## GeSiTi₂ (C2/m), biaxially strained by -1% in the (001) plane
revPBE results
DOS within ~0.2 eV of E_F: 0.582 states/eV per atom